Relaxed structures from a DFT study of interstitial H at the Σ3 (111)[1-10] symmetric tilt grain boundary in diamond-cubic Si

They can include metastable forms and reference structures, such as a clean host or a free molecule. Learned potentials proposed many of the starting structures, and made any amorphous part.

A periodic cell (HSi216, charge +1), relaxed in r2SCAN:
217
Lattice="16.3327 0 0 0 16.3327 0 0 0 16.3327" pbc="T T T"
Si 2.72 0.001 0.001
Si 8.164 0 0.001
Si 13.605 0.002 0.004
Si 5.442 2.72 -0.001
Si 10.886 2.722 0.001
Si 16.328 2.724 0.004
Si 8.165 5.442 -0.001
Si 13.607 5.444 0.001
Si 10.887 8.164 -0.001
Si 16.329 8.165 0.001
Si 13.609 10.887 0
Si 16.328 13.61 0.001
Si 4.08 1.361 1.361
Si 9.526 1.36 1.361
Si 14.968 1.362 1.363
Si 1.358 4.083 1.363
Si 6.806 4.079 1.359
Si 12.248 4.082 1.361
Si 4.086 6.793 1.35
Si 9.528 6.801 1.359
Si 14.97 6.804 1.361
Si 1.358 9.526 1.359
Si 6.811 9.519 1.351
Si 12.251 9.524 1.359
Si 4.083 12.246 1.354
Si 9.536 12.244 1.351
Si 14.968 12.249 1.361
Si 1.356 14.973 1.358
Si 6.803 14.971 1.359
Si 12.246 14.972 1.363
Si 5.443 0.002 2.721
Si 10.886 0 2.722
Si 16.33 -0.001 2.722
Si 2.72 2.722 2.722
Si 8.166 2.72 2.721
Si 13.607 2.722 2.723
Si 5.444 5.438 2.718
Si 10.888 5.442 2.721
Si 16.329 5.443 2.723
Si 2.716 8.144 2.701
Si 8.168 8.162 2.719
Si 13.61 8.164 2.721
Si 5.449 10.881 2.705
Si 10.892 10.886 2.718
Si 16.328 10.886 2.721
Si 2.721 13.608 2.71
Si 8.184 13.614 2.702
Si 13.607 13.609 2.722
Si 4.099 9.487 4.044
Si 6.841 12.231 4.046
Si 1.357 1.362 4.081
Si 6.803 1.361 4.084
Si 12.247 1.36 4.082
Si 4.081 4.082 4.081
Si 9.528 4.079 4.081
Si 14.969 4.082 4.082
Si 1.358 6.802 4.083
Si 6.811 6.794 4.076
Si 12.251 6.802 4.081
Si 9.536 9.519 4.076
Si 14.968 9.526 4.084
Si 12.247 12.248 4.081
Si 1.359 12.258 4.073
Si 4.071 14.971 4.073
Si 9.527 14.971 4.083
Si 14.968 14.972 4.081
Si 2.728 0.01 5.445
Si 8.166 0.002 5.443
Si 13.606 -0.001 5.444
Si 5.444 2.725 5.442
Si 10.887 2.72 5.444
Si 16.33 2.724 5.444
Si 2.719 5.441 5.442
Si 8.169 5.438 5.443
Si 13.609 5.442 5.444
Si 5.448 8.148 5.438
Si 10.892 8.161 5.443
Si 16.328 8.164 5.443
Si 2.698 10.824 5.381
Si 8.181 10.881 5.438
Si 13.604 10.885 5.442
Si 5.504 13.633 5.383
Si 10.889 13.61 5.442
Si 16.32 13.601 5.445
Si 4.316 12.014 6.571
Si 4.08 1.373 6.807
Si 9.526 1.361 6.806
Si 14.948 1.381 6.802
Si 1.356 4.085 6.805
Si 6.805 4.082 6.806
Si 12.244 4.086 6.804
Si 4.083 6.797 6.803
Si 9.535 6.794 6.801
Si 14.968 6.803 6.806
Si 1.359 9.516 6.814
Si 6.84 9.49 6.788
Si 12.247 9.524 6.806
Si 9.533 12.246 6.803
Si 14.956 12.25 6.807
Si 1.295 15.035 6.784
Si 6.815 14.971 6.815
Si 12.245 14.973 6.805
H 3.377 12.926 7.466
Si 5.442 0.01 8.157
Si 10.886 0.001 8.167
Si 16.291 0.038 8.185
Si 2.717 2.729 8.17
Si 8.165 2.722 8.166
Si 13.597 2.733 8.172
Si 5.444 5.441 8.167
Si 10.889 5.441 8.168
Si 16.328 5.444 8.167
Si 8.184 8.146 8.171
Si 2.721 8.152 8.166
Si 13.607 8.164 8.166
Si 5.503 10.827 8.191
Si 10.889 10.885 8.167
Si 16.32 10.888 8.158
Si 8.177 13.609 8.166
Si 13.601 13.613 8.17
Si 2.485 13.844 8.402
Si 1.352 1.378 9.534
Si 6.806 1.362 9.53
Si 12.241 1.365 9.53
Si 4.081 4.085 9.53
Si 9.524 4.083 9.529
Si 14.965 4.088 9.53
Si 1.356 6.8 9.531
Si 6.803 6.802 9.528
Si 12.246 6.806 9.529
Si 4.071 9.515 9.528
Si 9.527 9.526 9.528
Si 14.968 9.524 9.529
Si 12.245 12.248 9.53
Si 6.815 12.258 9.529
Si 9.529 14.973 9.531
Si 14.951 14.978 9.535
Si 1.296 12.226 9.591
Si 4.106 15.031 9.589
Si 2.702 0.035 10.925
Si 8.165 -0.001 10.889
Si 13.597 0.007 10.897
Si 5.442 2.723 10.889
Si 10.882 2.724 10.892
Si 16.323 2.732 10.897
Si 2.72 5.443 10.891
Si 8.164 5.444 10.89
Si 13.605 5.447 10.892
Si 5.443 8.164 10.892
Si 10.886 8.165 10.89
Si 16.33 8.164 10.889
Si 2.728 10.887 10.9
Si 8.166 10.886 10.892
Si 13.606 10.887 10.889
Si 5.442 13.6 10.901
Si 10.886 13.61 10.892
Si 16.292 13.628 10.927
Si 6.804 4.082 12.25
Si 9.526 6.804 12.249
Si 12.247 9.525 12.25
Si 4.085 1.38 12.27
Si 9.523 1.362 12.252
Si 14.965 1.364 12.254
Si 1.357 4.088 12.255
Si 12.246 4.084 12.251
Si 4.08 6.803 12.251
Si 14.968 6.806 12.252
Si 1.357 9.524 12.252
Si 6.803 9.526 12.251
Si 4.08 12.25 12.263
Si 9.526 12.249 12.251
Si 14.948 12.245 12.271
Si 1.352 14.977 12.268
Si 6.806 14.973 12.252
Si 12.241 14.973 12.255
Si 5.442 -0.001 13.613
Si 10.882 0.002 13.614
Si 16.323 0.007 13.622
Si 2.715 2.731 13.621
Si 8.163 2.722 13.612
Si 13.605 2.724 13.614
Si 5.443 5.442 13.61
Si 10.886 5.444 13.612
Si 16.328 5.447 13.614
Si 2.72 8.164 13.612
Si 8.166 8.164 13.61
Si 13.607 8.166 13.612
Si 5.444 10.885 13.615
Si 10.887 10.887 13.61
Si 16.33 10.887 13.614
Si 2.717 13.612 13.619
Si 8.165 13.609 13.612
Si 13.597 13.615 13.622
Si 1.357 1.365 14.978
Si 6.804 1.36 14.972
Si 12.246 1.361 14.974
Si 4.082 4.085 14.975
Si 9.526 4.082 14.972
Si 14.968 4.084 14.974
Si 1.358 6.806 14.973
Si 6.806 6.801 14.969
Si 12.247 6.804 14.972
Si 4.081 9.524 14.972
Si 9.528 9.524 14.969
Si 14.969 9.525 14.972
Si 1.356 12.248 14.975
Si 6.805 12.248 14.972
Si 12.244 12.247 14.975
Si 4.081 14.973 14.975
Si 9.524 14.972 14.973
Si 14.965 14.973 14.978
Si 2.718 5.44 16.33
Si 5.444 8.161 16.327
Si 2.719 10.885 16.331
Si 8.169 10.886 16.327
Si 5.444 13.61 16.331
Si 10.889 13.611 16.331

A periodic cell (HSi216, charge +1), relaxed in r2SCAN:
217
Lattice="16.3327 0 0 0 16.3327 0 0 0 16.3327" pbc="T T T"
Si 8.169 0.008 -0.001
Si 13.593 0.004 0.002
Si 10.884 2.729 0.001
Si 16.328 2.739 0.01
Si 2.72 5.457 -0.001
Si 13.604 5.45 0.002
Si 5.442 8.172 0.001
Si 10.881 8.169 0
Si 16.326 8.169 0.001
Si 2.716 10.88 0.002
Si 8.162 10.892 0.002
Si 5.451 13.615 0.01
Si 10.881 13.613 0.001
H 2.036 15.658 0.682
Si 4.141 1.428 1.386
Si 9.525 1.368 1.363
Si 14.955 1.366 1.353
Si 1.357 4.101 1.361
Si 6.821 4.109 1.366
Si 12.244 4.089 1.362
Si 4.08 6.813 1.363
Si 9.525 6.813 1.364
Si 14.964 6.81 1.363
Si 1.353 9.525 1.365
Si 6.801 9.531 1.362
Si 12.234 9.522 1.367
Si 4.079 12.243 1.353
Si 14.929 12.217 1.38
Si 9.522 12.252 1.363
Si 6.813 14.978 1.361
Si 12.237 14.974 1.365
Si 1.122 14.743 1.597
Si 10.881 0.005 2.726
Si 2.708 2.739 2.724
Si 8.164 2.727 2.724
Si 13.604 2.73 2.725
Si 10.883 5.448 2.724
Si 5.439 5.452 2.724
Si 16.325 5.453 2.726
Si 2.717 8.169 2.726
Si 8.16 8.17 2.724
Si 13.601 8.166 2.725
Si 5.442 10.892 2.725
Si 10.878 10.889 2.725
Si 16.321 10.876 2.73
Si 8.165 13.613 2.726
Si 13.588 13.609 2.73
Si 5.451 16.329 2.724
Si 16.265 0.028 2.786
Si 2.741 13.553 2.786
Si 1.365 1.366 4.096
Si 6.802 1.368 4.087
Si 12.242 1.366 4.085
Si 4.08 4.09 4.087
Si 9.523 4.088 4.086
Si 14.967 4.089 4.085
Si 1.356 6.81 4.087
Si 6.8 6.81 4.086
Si 12.242 6.807 4.087
Si 4.078 9.53 4.085
Si 9.519 9.53 4.087
Si 14.959 9.522 4.092
Si 1.338 12.217 4.122
Si 12.234 12.247 4.092
Si 6.801 12.254 4.085
Si 4.079 14.986 4.096
Si 9.522 14.977 4.087
Si 14.929 14.959 4.123
Si 8.162 0.004 5.447
Si 5.439 2.727 5.447
Si 10.883 2.728 5.446
Si 16.326 2.73 5.447
Si 8.162 5.45 5.445
Si 13.604 5.448 5.447
Si 2.717 5.45 5.447
Si 5.441 8.171 5.446
Si 10.882 8.17 5.447
Si 8.16 10.892 5.447
Si 13.602 10.89 5.449
Si 5.442 13.614 5.447
Si 2.716 0.004 5.459
Si 13.585 0.009 5.466
Si 16.326 8.166 5.45
Si 2.721 10.873 5.466
Si 10.878 13.614 5.45
Si 16.321 13.609 5.463
Si 4.081 1.369 6.811
Si 9.523 1.367 6.806
Si 14.966 1.366 6.809
Si 1.357 4.089 6.807
Si 6.802 4.09 6.805
Si 12.244 4.088 6.807
Si 4.079 6.811 6.806
Si 9.522 6.81 6.807
Si 14.964 6.807 6.809
Si 1.351 9.522 6.817
Si 6.8 9.532 6.807
Si 12.242 9.53 6.81
Si 14.959 12.247 6.817
Si 4.078 12.254 6.809
Si 9.519 12.252 6.809
Si 1.353 14.974 6.814
Si 6.801 14.977 6.808
Si 12.234 14.972 6.818
Si 5.442 0.005 8.168
Si 10.88 0.007 8.171
Si 16.325 0.005 8.17
Si 2.717 2.729 8.168
Si 8.164 2.73 8.164
Si 13.605 2.728 8.168
Si 10.884 5.45 8.167
Si 16.327 5.448 8.169
Si 5.442 5.452 8.164
Si 2.719 8.168 8.171
Si 8.162 8.172 8.167
Si 13.604 8.17 8.169
Si 5.441 10.893 8.168
Si 10.882 10.892 8.169
Si 16.326 10.889 8.173
Si 2.717 13.613 8.17
Si 8.16 13.615 8.169
Si 13.601 13.614 8.174
Si 1.356 1.368 9.526
Si 6.805 1.368 9.523
Si 12.246 1.367 9.528
Si 4.08 4.093 9.523
Si 9.524 4.089 9.527
Si 14.965 4.088 9.529
Si 1.354 6.813 9.526
Si 6.801 6.812 9.527
Si 12.244 6.81 9.529
Si 4.079 9.534 9.528
Si 9.522 9.532 9.529
Si 14.964 9.53 9.532
Si 1.356 12.252 9.529
Si 6.801 12.253 9.529
Si 12.242 12.252 9.532
Si 4.08 14.976 9.526
Si 9.525 14.975 9.526
Si 14.964 14.976 9.529
Si 2.72 0.008 10.882
Si 8.172 0.01 10.879
Si 13.604 0.004 10.889
Si 5.447 2.735 10.879
Si 10.887 2.73 10.887
Si 16.328 2.728 10.887
Si 13.606 5.45 10.889
Si 2.722 5.46 10.879
Si 8.164 5.452 10.887
Si 5.442 8.175 10.887
Si 10.884 8.172 10.889
Si 16.327 8.17 10.891
Si 2.717 10.892 10.889
Si 8.162 10.894 10.889
Si 13.604 10.892 10.892
Si 5.439 13.615 10.887
Si 10.883 13.615 10.891
Si 16.325 13.613 10.886
Si 4.085 1.373 12.233
Si 9.528 1.368 12.246
Si 14.964 1.368 12.249
Si 1.352 4.109 12.23
Si 6.804 4.092 12.247
Si 12.246 4.09 12.249
Si 4.08 6.816 12.246
Si 9.524 6.812 12.25
Si 1.357 9.532 12.25
Si 6.802 9.534 12.249
Si 4.08 12.252 12.249
Si 14.967 12.255 12.25
Si 1.357 14.978 12.238
Si 6.821 14.973 12.23
Si 12.244 14.977 12.25
Si 14.965 6.81 12.251
Si 12.244 9.532 12.251
Si 9.523 12.253 12.251
Si 5.477 0.023 13.574
Si 10.884 0.005 13.61
Si 8.172 2.735 13.604
Si 13.605 2.727 13.612
Si 2.735 2.765 13.574
Si 5.447 5.46 13.604
Si 10.887 5.452 13.609
Si 16.328 5.452 13.612
Si 2.717 8.172 13.61
Si 8.164 8.175 13.609
Si 13.605 8.171 13.611
Si 5.439 10.893 13.612
Si 10.883 10.893 13.611
Si 16.326 10.892 13.609
Si 2.708 13.615 13.601
Si 8.164 13.615 13.612
Si 13.604 13.614 13.609
Si 16.328 16.329 13.601
Si 1.332 1.429 14.91
Si 4.141 14.953 14.911
Si 6.818 1.373 14.966
Si 12.241 1.369 14.97
Si 4.085 4.106 14.966
Si 9.528 4.093 14.971
Si 14.964 4.09 14.971
Si 1.356 6.813 14.971
Si 6.805 6.816 14.971
Si 12.246 6.811 14.972
Si 4.081 9.528 14.97
Si 9.523 9.534 14.972
Si 14.966 9.53 14.973
Si 1.365 12.243 14.973
Si 6.802 12.252 14.971
Si 12.242 12.254 14.973
Si 9.525 14.976 14.971
Si 14.955 14.986 14.973
Si 2.952 0.24 16.099
Si 5.477 2.765 16.316
Si 8.172 5.46 16.329
Si 13.585 10.873 16.33
Si 16.266 13.553 16.311

A periodic cell (HSi216, charge +1), relaxed in r2SCAN:
217
Lattice="16.3327 0 0 0 16.3327 0 0 0 16.3327" pbc="T T T"
Si 13.594 0.008 0.001
Si 2.717 10.885 0
H 0.678 14.298 0.67
Si 14.966 1.38 1.343
Si 4.089 12.257 1.343
Si 4.116 1.407 1.37
Si 9.522 1.371 1.353
Si 1.358 4.098 1.355
Si 6.811 4.102 1.357
Si 12.243 4.092 1.352
Si 4.08 6.813 1.352
Si 9.519 6.81 1.354
Si 14.964 6.81 1.353
Si 1.354 9.522 1.351
Si 6.801 9.534 1.352
Si 12.223 9.514 1.356
Si 14.904 12.194 1.376
Si 9.519 12.255 1.353
Si 6.808 14.982 1.355
Si 12.231 14.978 1.351
Si 1.59 15.214 1.587
Si 5.457 0.015 2.72
Si 10.879 0.011 2.716
Si 2.723 2.747 2.72
Si 8.167 2.735 2.715
Si 13.602 2.732 2.715
Si 5.443 5.458 2.715
Si 10.884 5.453 2.714
Si 16.327 5.454 2.716
Si 2.719 8.17 2.716
Si 8.162 8.175 2.714
Si 13.605 8.172 2.713
Si 0.004 10.885 2.714
Si 5.44 10.894 2.715
Si 10.88 10.896 2.713
Si 8.164 13.618 2.716
Si 13.594 13.627 2.714
Si 16.304 0.07 2.776
Si 2.779 13.595 2.776
Si 1.373 1.407 4.113
Si 6.811 1.377 4.082
Si 12.243 1.369 4.075
Si 4.085 4.102 4.082
Si 9.525 4.094 4.077
Si 14.966 4.093 4.075
Si 1.356 6.813 4.077
Si 6.803 6.817 4.077
Si 12.244 6.813 4.076
Si 4.078 9.535 4.074
Si 9.522 9.535 4.076
Si 14.964 9.533 4.077
Si 1.346 12.257 4.086
Si 6.802 12.258 4.075
Si 12.242 12.255 4.077
Si 4.116 14.998 4.113
Si 9.522 14.98 4.077
Si 14.966 14.97 4.086
Si 8.167 0.01 5.44
Si 13.602 0.01 5.437
Si 5.443 2.734 5.439
Si 10.885 2.732 5.437
Si 2.719 5.458 5.44
Si 8.162 5.454 5.437
Si 13.604 5.452 5.436
Si 5.44 8.176 5.437
Si 10.882 8.174 5.435
Si 16.328 8.173 5.437
Si 2.719 10.894 5.437
Si 8.161 10.895 5.436
Si 13.605 10.896 5.436
Si 10.882 13.619 5.437
Si 16.328 13.62 5.449
Si 2.723 0.015 5.453
Si 16.323 2.751 5.456
Si 5.46 13.615 5.456
Si 4.085 1.377 6.807
Si 9.525 1.372 6.799
Si 14.966 1.369 6.799
Si 1.36 4.102 6.807
Si 6.803 4.094 6.8
Si 12.245 4.092 6.797
Si 4.08 6.817 6.799
Si 9.522 6.814 6.797
Si 14.965 6.812 6.795
Si 1.355 9.534 6.797
Si 6.8 9.536 6.797
Si 12.242 9.534 6.795
Si 4.078 12.258 6.799
Si 9.521 12.257 6.795
Si 14.963 12.255 6.801
Si 1.358 14.982 6.804
Si 6.811 14.985 6.807
Si 12.243 14.979 6.798
Si 5.443 0.01 8.164
Si 10.884 0.009 8.159
Si 16.327 0.01 8.16
Si 2.718 2.735 8.164
Si 8.162 2.732 8.159
Si 13.604 2.73 8.158
Si 5.44 5.454 8.159
Si 10.882 5.452 8.157
Si 16.325 5.455 8.161
Si 2.717 8.175 8.159
Si 8.16 8.174 8.157
Si 13.602 8.172 8.154
Si 5.439 10.895 8.158
Si 10.88 10.894 8.154
Si 16.327 10.894 8.157
Si 2.719 13.618 8.16
Si 8.164 13.617 8.161
Si 13.603 13.618 8.158
Si 1.356 1.371 9.519
Si 6.803 1.372 9.522
Si 12.244 1.37 9.519
Si 4.08 4.094 9.522
Si 9.522 4.092 9.519
Si 14.965 4.09 9.518
Si 1.357 6.81 9.516
Si 6.8 6.814 9.519
Si 12.243 6.812 9.517
Si 4.079 9.535 9.518
Si 9.52 9.534 9.517
Si 14.964 9.531 9.513
Si 1.356 12.255 9.516
Si 6.799 12.257 9.518
Si 12.239 12.256 9.513
Si 4.08 14.98 9.519
Si 9.519 14.982 9.516
Si 14.964 14.98 9.516
Si 2.719 0.011 10.876
Si 8.162 0.009 10.881
Si 13.605 0.008 10.877
Si 5.44 2.732 10.882
Si 10.882 2.73 10.879
Si 16.328 2.731 10.879
Si 13.602 5.449 10.877
Si 2.717 5.453 10.881
Si 8.16 5.452 10.879
Si 5.438 8.174 10.879
Si 10.88 8.171 10.877
Si 16.322 8.163 10.869
Si 2.717 10.896 10.877
Si 8.157 10.894 10.877
Si 13.597 10.889 10.869
Si 5.44 13.619 10.879
Si 10.872 13.614 10.869
Si 16.324 13.616 10.872
Si 4.078 1.369 12.24
Si 9.522 1.37 12.241
Si 14.965 1.371 12.239
Si 1.355 4.092 12.24
Si 6.801 4.092 12.241
Si 12.242 4.089 12.239
Si 4.079 6.813 12.241
Si 9.52 6.812 12.239
Si 14.964 6.807 12.236
Si 1.359 9.514 12.22
Si 6.798 9.534 12.239
Si 12.24 9.531 12.237
Si 4.08 12.256 12.239
Si 9.516 12.256 12.236
Si 14.96 12.251 12.223
Si 1.355 14.978 12.228
Si 6.801 14.979 12.24
Si 12.224 14.984 12.221
Si 0.004 0.008 13.591
Si 5.441 0.01 13.599
Si 10.881 0.008 13.602
Si 2.719 2.732 13.599
Si 8.161 2.73 13.601
Si 13.605 2.731 13.602
Si 10.88 5.449 13.599
Si 5.439 5.452 13.6
Si 16.327 5.452 13.6
Si 2.717 8.171 13.601
Si 8.157 8.172 13.599
Si 13.597 8.163 13.594
Si 5.439 10.896 13.602
Si 10.872 10.889 13.594
Si 16.309 10.858 13.564
Si 2.717 13.627 13.591
Si 8.161 13.618 13.6
Si 13.568 13.6 13.564
Si 1.379 12.194 14.9
Si 14.905 15.002 14.901
Si 1.347 1.38 14.963
Si 6.802 1.369 14.963
Si 12.243 1.371 14.961
Si 4.078 4.093 14.963
Si 9.521 4.09 14.962
Si 14.964 4.095 14.96
Si 1.356 6.81 14.961
Si 6.799 6.812 14.962
Si 12.239 6.807 14.961
Si 4.08 9.533 14.961
Si 9.516 9.531 14.961
Si 14.959 9.517 14.956
Si 6.804 12.255 14.96
Si 12.226 12.251 14.957
Si 4.089 14.97 14.963
Si 9.52 14.98 14.961
Si 16.093 13.383 16.09
Si 8.164 0.01 16.324
Si 2.779 0.07 16.301
Si 10.882 2.731 16.325
Si 16.328 2.743 16.325
Si 5.46 2.751 16.32
Si 2.719 5.454 16.324
Si 8.164 5.455 16.322
Si 13.603 5.452 16.324
Si 5.44 8.174 16.324
Si 10.872 8.163 16.319
Si 16.324 8.166 16.321
Si 8.161 10.894 16.324
Si 13.567 10.858 16.306
Si 5.452 13.62 16.325
Si 10.875 13.616 16.321

A periodic cell (HSi216, charge +1), relaxed in r2SCAN:
217
Lattice="16.3327 0 0 0 16.3327 0 0 0 16.3327" pbc="T T T"
Si 5.438 2.709 0.006
Si 10.886 2.711 0.007
Si 16.328 2.713 0.009
Si 2.717 5.434 0.009
Si 8.164 5.43 0.003
Si 13.608 5.433 0.007
Si 5.44 8.154 0.006
Si 10.889 8.155 0.003
Si 16.33 8.156 0.007
Si 2.716 10.879 0.009
Si 8.165 10.879 0.006
Si 13.61 10.88 0.005
Si 5.44 13.603 0.009
Si 10.884 13.602 0.008
Si 16.326 13.603 0.012
Si 2.715 16.326 0.012
Si 8.163 16.322 0.008
Si 13.606 16.324 0.009
Si 9.526 1.348 1.367
Si 4.078 1.352 1.371
Si 14.968 1.351 1.369
Si 1.357 4.073 1.369
Si 6.806 4.062 1.359
Si 12.248 4.07 1.367
Si 4.079 6.795 1.367
Si 9.531 6.788 1.359
Si 14.971 6.793 1.367
Si 1.356 9.518 1.369
Si 6.804 9.515 1.362
Si 12.256 9.513 1.359
Si 4.076 12.242 1.366
Si 9.524 12.24 1.367
Si 14.967 12.241 1.37
Si 1.355 14.963 1.371
Si 6.801 14.963 1.369
Si 12.246 14.961 1.369
Si 2.716 2.712 2.731
Si 8.164 2.707 2.726
Si 13.608 2.711 2.729
Si 5.436 5.414 2.71
Si 10.888 5.431 2.727
Si 16.33 5.433 2.729
Si 8.169 8.15 2.713
Si 2.715 8.155 2.729
Si 13.612 8.155 2.726
Si 5.441 10.877 2.718
Si 10.905 10.883 2.71
Si 16.328 10.878 2.729
Si 2.718 13.601 2.73
Si 8.164 13.604 2.729
Si 13.607 13.602 2.73
Si 5.441 16.324 2.73
Si 10.886 16.321 2.729
Si 16.328 16.324 2.731
Si 12.248 1.348 4.089
Si 1.357 1.351 4.09
Si 6.801 1.351 4.089
Si 4.079 4.071 4.091
Si 9.531 4.063 4.084
Si 14.971 4.071 4.089
Si 1.356 6.795 4.092
Si 6.819 6.758 4.054
Si 12.256 6.788 4.084
Si 4.079 9.527 4.08
Si 9.561 9.5 4.054
Si 14.968 9.517 4.089
Si 1.355 12.242 4.089
Si 6.792 12.24 4.08
Si 12.248 12.24 4.091
Si 4.077 14.964 4.089
Si 9.523 14.963 4.092
Si 14.967 14.962 4.09
Si 8.169 5.417 5.446
Si 5.416 8.094 5.391
Si 10.902 8.15 5.446
Si 8.225 10.902 5.39
Si 5.44 2.71 5.45
Si 10.889 2.707 5.451
Si 16.329 2.711 5.452
Si 2.715 5.433 5.451
Si 13.612 5.43 5.451
Si 16.325 8.154 5.45
Si 2.706 10.87 5.453
Si 13.609 10.879 5.45
Si 5.449 13.612 5.452
Si 10.886 13.604 5.451
Si 16.326 13.601 5.452
Si 2.717 16.325 5.453
Si 8.165 16.327 5.45
Si 13.607 16.322 5.452
Si 7.036 9.283 6.579
Si 4.077 1.354 6.814
Si 9.525 1.351 6.814
Si 14.964 1.354 6.812
Si 1.356 4.072 6.814
Si 6.804 4.066 6.811
Si 12.256 4.063 6.809
Si 4.079 6.784 6.823
Si 9.561 6.758 6.796
Si 14.968 6.793 6.814
Si 1.344 9.519 6.815
Si 12.253 9.515 6.811
Si 9.534 12.24 6.823
Si 14.965 12.242 6.813
Si 4.016 12.302 6.79
Si 1.336 14.983 6.81
Si 6.8 14.975 6.815
Si 12.246 14.963 6.814
H 6.122 10.2 7.493
Si 16.318 0.001 8.18
Si 2.716 2.712 8.175
Si 8.164 2.71 8.175
Si 13.609 2.709 8.177
Si 5.441 5.421 8.174
Si 10.905 5.414 8.179
Si 16.328 5.433 8.174
Si 8.225 8.094 8.199
Si 2.707 8.156 8.166
Si 13.609 8.154 8.175
Si 10.897 10.877 8.174
Si 16.321 10.881 8.178
Si 2.68 13.639 8.193
Si 8.162 13.612 8.166
Si 13.606 13.603 8.175
Si 5.437 16.331 8.178
Si 10.885 16.324 8.174
Si 5.206 11.114 8.409
Si 1.352 1.357 9.538
Si 6.801 1.354 9.538
Si 12.244 1.352 9.537
Si 4.076 4.069 9.539
Si 9.524 4.071 9.536
Si 14.966 4.074 9.537
Si 1.355 6.793 9.538
Si 6.792 6.784 9.536
Si 12.248 6.795 9.536
Si 9.534 9.527 9.536
Si 14.965 9.517 9.538
Si 1.339 12.246 9.543
Si 12.249 12.242 9.539
Si 4.072 14.979 9.543
Si 9.526 14.964 9.538
Si 14.962 14.967 9.538
Si 4.017 9.494 9.598
Si 6.825 12.302 9.598
Si 2.71 0.001 10.905
Si 5.44 2.712 10.899
Si 10.884 2.712 10.899
Si 16.326 2.716 10.9
Si 2.718 5.434 10.897
Si 8.164 5.433 10.9
Si 13.606 5.434 10.898
Si 5.449 8.156 10.908
Si 10.886 8.155 10.9
Si 16.326 8.156 10.897
Si 2.68 10.897 10.935
Si 8.162 10.87 10.909
Si 13.606 10.879 10.899
Si 5.422 13.639 10.935
Si 10.885 13.601 10.897
Si 16.318 13.608 10.905
Si 8.162 16.325 10.897
Si 13.603 16.326 10.9
Si 4.077 1.357 12.263
Si 9.524 1.351 12.258
Si 14.966 1.353 12.259
Si 1.355 4.075 12.26
Si 6.801 4.072 12.259
Si 12.246 4.073 12.258
Si 4.077 6.793 12.26
Si 9.523 6.795 12.259
Si 14.967 6.794 12.258
Si 1.336 9.514 12.279
Si 6.8 9.519 12.271
Si 12.246 9.518 12.259
Si 4.072 12.246 12.276
Si 9.526 12.242 12.26
Si 14.962 12.242 12.263
Si 1.353 14.966 12.262
Si 6.805 14.983 12.279
Si 12.244 14.963 12.26
Si 5.435 0.001 13.63
Si 2.715 2.716 13.622
Si 8.163 2.711 13.618
Si 13.606 2.713 13.62
Si 5.441 5.433 13.62
Si 10.886 5.433 13.618
Si 16.328 5.435 13.62
Si 2.718 8.156 13.622
Si 8.165 8.154 13.623
Si 13.607 8.156 13.618
Si 5.437 10.881 13.627
Si 10.886 10.878 13.62
Si 16.318 10.884 13.63
Si 2.71 13.608 13.63
Si 8.162 13.601 13.622
Si 13.603 13.603 13.622
Si 10.884 16.324 13.62
Si 16.326 16.326 13.622
Si 1.356 1.353 14.982
Si 6.803 1.354 14.983
Si 12.246 1.351 14.98
Si 4.078 4.074 14.981
Si 9.526 4.071 14.977
Si 14.968 4.073 14.98
Si 1.357 6.794 14.98
Si 6.801 6.793 14.98
Si 12.248 6.793 14.977
Si 4.077 9.517 14.983
Si 9.526 9.517 14.98
Si 14.965 9.516 14.983
Si 1.352 12.242 14.986
Si 6.801 12.242 14.983
Si 12.244 12.241 14.981
Si 4.077 14.967 14.986
Si 9.525 14.962 14.98
Si 14.966 14.963 14.982
